## cubic ordered LiBa0.5Ca0.5H3 in Fm-3m, no. 225
LDA results
mean clamped-ion dielectric constant: 5.626
long-wavelength index of refraction (isotropic average): 2.372
birefringence (n_e − n_o): 0.000

## tetragonal ordered Zr0.5Ti0.5O2 in I4_1/a, no. 88
PBEsol results
mean clamped-ion dielectric constant: 6.093
long-wavelength index of refraction (isotropic average): 2.468
birefringence (n_e − n_o): -0.197
lab value: Zr0.5Ti0.5O2 (Pbcn): refractive index 2.2 (film, at 500 nm)

## Cu3TaSe3S in R3m
PBEsol results
mean clamped-ion dielectric constant: 7.281
long-wavelength index of refraction (isotropic average): 2.698

## Sc2GaAl3N6 in C2/m
PBE results
mean clamped-ion dielectric constant: 7.573

## Ga3Al4P2As5 in Cm
PBEsol results
mean clamped-ion dielectric constant: 10.53
long-wavelength index of refraction (isotropic average): 3.244

## cubic ordered Sn0.25Si0.75C in P-43m, no. 215
LDA results
mean clamped-ion dielectric constant: 7.823
long-wavelength index of refraction (isotropic average): 2.797
birefringence (n_e − n_o): 0.000

## rhombohedral ordered Al0.75Ga0.25H3 in R-3m, no. 166
PBEsol results
mean clamped-ion dielectric constant: 4.112
long-wavelength index of refraction (isotropic average): 2.028

## Cu2InAlO4 in C2/m
PBE results
remark: doubtful
mean clamped-ion dielectric constant: 5.385
long-wavelength index of refraction (isotropic average): 2.321